We ran r²SCAN ΔSCF on r²SCAN+rVV10 geometries on a surface Al atom (bonded to 6 Ni and 4 Al, and to Cl of the adsorbate; level with the adsorbate-free surface's top heavy atom; one of 2 alike) beside reacted SiMe2Cl2 (split into C2H6ClSi (on Al and Ni) and Cl (on Al and Ni)) on pristine NiAl (110) facet (θ = 1.08 nm⁻²) (remark: its lab check passed, but had no case like this; other products may be lower) and found that its ΔBE(Al 2p3/2) vs. the substrate peak is 0.49 eV, its Al 2p3/2 XPS shift due to initial-state effects, measured from the substrate's own peak is 0.58 eV and its relaxation contribution to the Al 2p3/2 chemical shift with respect to the substrate peak is -0.09 eV.

When one added water molecule (whole or as two hydroxyls) in amorphous Ga-Zn oxide (Ga:Zn = 5:1) (at a site beside a void where it rests at charge 0 as two hydroxyls, with O bonded to Ga at 1.93 Å, Ga at 2.11 Å, Ga at 2.11 Å, and O bonded to Ga at 1.93 Å, Ga at 1.97 Å, Fermi level at the conduction band minimum, against water vapour) is calculated with HSE06 (relaxed in HSE06) (remark: a learned potential made the glass; not checked against measurements, and a related check on crystals missed; without dispersion; one site in one model), the formation energy in charge state 0 is -0.49 eV.

We ran PBEsol (partly with r²SCAN force constants) + T-matrix and Boltzmann transport on N on P's site in zinc-blende BP (F-43m) (neutral, 1e20 defects/cm³) (remark: the same calculation in r2SCAN missed its lab check) and found that its mean phonon-defect scattering rate τ⁻¹ at a frequency of 1.5 THz is 0.013 ns⁻¹, its mean phonon-defect scattering rate τ⁻¹ at a frequency of 2 THz is 0.041 ns⁻¹, its mean phonon-defect scattering rate τ⁻¹ at a frequency of 3 THz is 0.21 ns⁻¹, its mean phonon-defect scattering rate τ⁻¹ at a frequency of 4 THz is 0.68 ns⁻¹, its mean phonon-defect scattering rate τ⁻¹ at a frequency of 6 THz is 5.8 ns⁻¹ and its mean phonon-defect scattering rate τ⁻¹ at a frequency of 8 THz is 29 ns⁻¹.

We ran harmonic transition-state theory on r²SCAN+rVV10//rev-vdW-DF2 on the reaction Ru(CH2CHCHCH2)(PhEt)* + O* → Ru(cyclo[C(CHCH3)CHCHCHCHCH])(CH2CHCHCH2)* + OH* on Ru(0001) (PhEt: ethylbenzene) (remark: the same calculation in rev-vdW-DF2 missed its lab check on barriers; the barrier may be too low, as DFT didn't follow the whole path) and found that its log10 of the forward rate constant in s⁻¹ at 200 °C, per site at unit coverages is -4.6, its log10 of the forward rate constant in s⁻¹ at 300 °C, per site at unit coverages is -1.5, its log10 of the forward rate constant in s⁻¹ at 400 °C, per site at unit coverages is 0.7 and its log10 of the reverse rate constant in s⁻¹ at 300 °C, per site at unit coverages is -7.6.

When the etch step (*O)SiF3 + CF4(g) → *OCF3 + SiF4(g) (CF4 breaking the last Si-O back bond; once the site has reacted with 1 HF) on amorphous SiO2 with an areal fluorine density of 4.1 atoms/nm² (Si site with initial Si-F bond lengths of 1.56, 1.57 and 1.57 Å and Si-O of 1.61 Å, cleavage of the 1.61 Å bond, 1.45 nm² surface cell) is calculated with RPBE//r²SCAN+rVV10 (remark: not checked against measurements; one patch of a glass that a learned potential made; one site of one small amorphous model; the surface is metastable, as it has a lower form), the E_ads = E(surface + reactant) − E(surface) − E(reactant) is 0.17 eV, the reaction energy from separated reactants to separated products is -0.05 eV, the ΔE (separated reactants → adsorbed products) is 0.36 eV and the E_des of the gaseous product is -0.40 eV.

When the reaction HfCp(NMe2)3 → C11H22HfN3* + H* (by C-H scission, with the H going to the surface's N; HfCp(NMe2)3 = (cyclopentadienyl)tris(dimethylamido)hafnium) on TiN(100) (clean surface) (surface cell area 1.16 nm², p = 10 Pa) is calculated with transition-state theory on r²SCAN+rVV10 (remark: this method missed its lab check on sticking probabilities; crowded by its periodic images; the product can fall back, so it assumes a further step that takes 1 s; with estimated vibrations), the log₁₀ of the net reaction rate per surface site (s⁻¹) at 150 °C, side reactions ignored is -11.7, the log₁₀ of the net reaction rate per surface site (s⁻¹) at 250 °C, side reactions ignored is -9.8, the log₁₀ of the net reaction rate per surface site (s⁻¹) at 350 °C, side reactions ignored is -11.0 and the log₁₀ of the net reaction rate per surface site (s⁻¹) at 450 °C, side reactions ignored is -12.2.

We ran LDA on Sc-doped t-HfO2 (P42/nmc) with 6.25% cation substitution, 1.56% charge-compensating and 3.12% uncompensated O vacancies per O site (zero stress, one Hf30Sc2O61 special quasirandom structure (SQS)) (remark: not checked against measurements; the tetragonal cell is distorted, and is tetragonal only on average) and found that its calculated band-gap energy (counting any defect levels) is 0.99 eV.

We ran r²SCAN+rVV10 on the etch step (*Ge)3GeF + HF(g) → (*Ge)2GeF2 + *GeH (HF breaking the Ge-Ge back bond) on fluorine-terminated germanium (111) with one Ge-F bond per top-layer atom (simulation cell of 1.25 nm²) (remark: this method missed its lab check on barriers; a structure isn't fully relaxed) and found that its barrier height relative to the separated reactants is 1.46 eV.